DFT results

| formula | case | theory | remark | Marcus capture barrier (electron capture at charge -1) [eV] |
|---|---|---|---|---|
| monoclinic HfO2 | Cu dopant on a Hf site, N↑ − N↓ equivalent to 2 μB at q = -1 and 1 μB at q = -2, higher-lying local minimum at q = -1 | DD-r²SCAN | such barriers missed their lab check, and real ones can be far lower | 2.12 |